| Formula | Space group | System | Theory | Remark | Result | experiment |
|---|---|---|---|---|---|---|
| cadmium cobalt telluride CdCoTe2 | R3m | - | LDA | not the ground state | electronic density of states near the Fermi level (within about 0.2 eV) 0.914 states/eV per atom; mean magnitude of the group velocity on the Fermi surface 3.184 10⁵ m/s; spin polarisation in the vicinity of the Fermi level -17.97 %; maximum spin magnetic moment on a single atom 1.049 μ_B | - |
| Ca2AsVO6 | I4/m | on the lattice of Ca2SbVO6 | GGA-PBE | - | electronic density of states near the Fermi level (within about 0.2 eV) 0.482 states/eV per atom; spin polarisation in the vicinity of the Fermi level 82.36 %; maximum spin magnetic moment on a single atom 1.637 μ_B | - |
| CoNi2Cu2 intermetallic | R3m | -1.5% (0001) biaxial strain, out-of-plane dimension fixed | GGA-PBE | - | electronic density of states near the Fermi level (within about 0.2 eV) 0.909 states/eV per atom; spin polarisation in the vicinity of the Fermi level -52.47 %; maximum spin magnetic moment on a single atom 1.571 μ_B | - |
| LiPd | R-3m | - | WC | - | electronic density of states near the Fermi level (within about 0.2 eV) 0.319 states/eV per atom; mean magnitude of the group velocity on the Fermi surface 7.493 10⁵ m/s; Voigt–Reuss–Hill shear modulus 34.57 GPa; polycrystalline Young's modulus (Hill) 92.06 GPa; ΔE relative to P-6m2 3.78 meV atom⁻¹; Poisson's ratio (Voigt–Reuss–Hill average) 0.331 | - |
| ordered Mg0.5Zn0.5CuO2 | Pm | using the MgCd2ZnO4 cell parameters | GGA-PBEsol | - | electronic density of states near the Fermi level (within about 0.2 eV) 0.686 states/eV per atom; spin polarisation in the vicinity of the Fermi level -33.63 %; maximum spin magnetic moment on a single atom 0.334 μ_B | - |
| ZrNb3CN3 | Pm | -2.4% (001) biaxial strain | GGA-PBEsol | - | electronic density of states near the Fermi level (within about 0.2 eV) 0.331 states/eV per atom; E_strain 27.55 meV atom⁻¹; direction-averaged in-plane stress σip (positive for tension) -17.42 GPa | - |
| cobalt gold germanide CoAuGe2 | Pmn21 | uniaxial [100] strain of -4.5% | GGA-PBEsol | - | electronic density of states near the Fermi level (within about 0.2 eV) 0.408 states/eV per atom | - |
| Nb3W3Al2 intermetallic | R32 | - | LDA | - | electronic density of states near the Fermi level (within about 0.2 eV) 0.918 states/eV per atom | - |
| VFe intermetallic | Pm-3m | - | SCAN | doubtful | electronic density of states near the Fermi level (within about 0.2 eV) 0.819 states/eV per atom; mean magnitude of the group velocity on the Fermi surface 4.004 10⁵ m/s; spin polarisation in the vicinity of the Fermi level 8.99 %; maximum spin magnetic moment on a single atom 2.410 μ_B | ordered moment = 1.14 μB (CsCl type, ordered, for Fe, approximate, derived from sublattice moments of 80% ordered sample) |
| Ag3In4Sb | Pm | - | GGA-PBEsol | - | electronic density of states near the Fermi level (within about 0.2 eV) 0.367 states/eV per atom | - |
| calcium zinc nitride CaZn2N2 | P2/m | using the SrZn2N2 cell parameters | LDA | doubtful: the average over energy may be far from the value at the Fermi level itself, and can even change the other way | electronic density of states near the Fermi level (within about 0.2 eV) 0.163 states/eV per atom | - |
| W | Im-3m | - | r²SCAN | - | electronic density of states near the Fermi level (within about 0.2 eV) 0.392 states/eV per atom; mean magnitude of the group velocity on the Fermi surface 8.737 10⁵ m/s | - |
| HgBa2CuO4 | P4/mmm | -3% biaxial strain in the (001) plane | BLYP | - | electronic density of states near the Fermi level (within about 0.2 eV) 0.086 states/eV per atom; E_strain 18.40 meV atom⁻¹; direction-averaged in-plane stress σip (positive for tension) -5.311 GPa | - |
| MnCoAgSn intermetallic | F-43m | uniaxial [111] strain of -1.6% | LDA | - | electronic density of states near the Fermi level (within about 0.2 eV) 0.803 states/eV per atom; mean magnitude of the group velocity on the Fermi surface 3.483 10⁵ m/s; spin polarisation in the vicinity of the Fermi level -28.89 %; maximum spin magnetic moment on a single atom 3.245 μ_B; E_strain 1.841 meV atom⁻¹; uniaxial stress σ (positive in tension) -2.610 GPa | - |
| thallium iron oxide TlFeO3 | R-3c | -3% (10-10) biaxial strain | revTPSS | - | electronic density of states near the Fermi level (within about 0.2 eV) 0.447 states/eV per atom; spin polarisation in the vicinity of the Fermi level -44.88 %; maximum spin magnetic moment on a single atom 2.729 μ_B | - |
| Nd2Zn3Tl3 intermetallic | Pmmm | - | GGA-PBE | - | electronic density of states near the Fermi level (within about 0.2 eV) 1.280 states/eV per atom; spin polarisation in the vicinity of the Fermi level 40.57 %; maximum spin magnetic moment on a single atom 3.178 μ_B | - |
| YB6 | Pm-3m | +2.25% biaxial strain in the (111) plane | r²SCAN | - | electronic density of states near the Fermi level (within about 0.2 eV) 0.118 states/eV per atom; E_strain 6.053 meV atom⁻¹; direction-averaged in-plane stress σip (positive for tension) 4.622 GPa | - |
| FeCo2Ga intermetallic | Cmmm | +3% (001) biaxial strain, out-of-plane dimension fixed | GGA-PBEsol | doubtful | electronic density of states near the Fermi level (within about 0.2 eV) 0.351 states/eV per atom; spin polarisation in the vicinity of the Fermi level 32.07 % | - |
| tantalum zirconium nitride TaZr2N3 | I4/mmm | uniaxial [100] strain of +3% | GGA-PBEsol | - | electronic density of states near the Fermi level (within about 0.2 eV) 0.366 states/eV per atom; uniaxial stress σ (positive in tension) 8.852 GPa | - |
| AlAu intermetallic | R-3m | - | LDA | - | electronic density of states near the Fermi level (within about 0.2 eV) 0.337 states/eV per atom | - |
| NbWMoSi6 | Imm2 | at 2 GPa | GGA-PBE | - | electronic density of states near the Fermi level (within about 0.2 eV) 0.254 states/eV per atom | - |
| wilkmanite (trinickel tetraselenide) | - | - | GGA-PBE | - | electronic density of states near the Fermi level (within about 0.2 eV) 0.543 states/eV per atom | - |
| TiTaAl6 intermetallic | Cmmm | +3% (001) biaxial strain | PW91 | - | electronic density of states near the Fermi level (within about 0.2 eV) 0.298 states/eV per atom | - |
| ordered Sn0.5Ge0.5Se2 | P-3m1 | - | LDA | doubtful | electronic density of states near the Fermi level (within about 0.2 eV) 0.232 states/eV per atom | - |
| PtCu2 | P-3m1 | on the lattice of PtNi2 | GGA-PBEsol | - | electronic density of states near the Fermi level (within about 0.2 eV) 0.358 states/eV per atom; mean magnitude of the group velocity on the Fermi surface 8.242 10⁵ m/s | - |
| 1T-PdSe2 | P-3m1 | at 3 GPa | LDA | - | electronic density of states near the Fermi level (within about 0.2 eV) 0.428 states/eV per atom | - |
| Ba3Hg3As2P | P-6 | - | GGA-PBE | - | electronic density of states near the Fermi level (within about 0.2 eV) 0.417 states/eV per atom | - |
| palladium cobalt platinum germanide Pd2CoPtGe4 | Pm | - | optB88-vdW | - | electronic density of states near the Fermi level (within about 0.2 eV) 0.357 states/eV per atom | - |
| MoVSe2Te2 | P3m1 | - | r²SCAN+rVV10 | - | electronic density of states near the Fermi level (within about 0.2 eV) 0.114 states/eV per atom; spin polarisation in the vicinity of the Fermi level 9.83 %; maximum spin magnetic moment on a single atom 1.132 μ_B | - |
| monostrontium ruthenate (SrRuO3) | I4/mcm | - | PW91 | - | electronic density of states near the Fermi level (within about 0.2 eV) 0.415 states/eV per atom; spin polarisation in the vicinity of the Fermi level -39.89 %; maximum spin magnetic moment on a single atom 1.300 μ_B | SrRuO3 (perovskite, Pnma): ordered moment = 1.4 μB (for Ru, neutron diffraction) |
| bismuth ruthenium aluminum oxide Bi2RuAlO6 | Fm-3m | under 8 GPa | r²SCAN | - | electronic density of states near the Fermi level (within about 0.2 eV) 0.300 states/eV per atom; spin polarisation in the vicinity of the Fermi level -86.60 % | - |
| PtCuAl2 intermetallic | Cm | - | GGA-PBEsol | - | electronic density of states near the Fermi level (within about 0.2 eV) 0.261 states/eV per atom; mean magnitude of the group velocity on the Fermi surface 7.803 10⁵ m/s; isotropically averaged Drude plasma energy 5.963 eV; ρ0λ averaged over transport directions 13.17 10⁻¹⁶ Ω m² | - |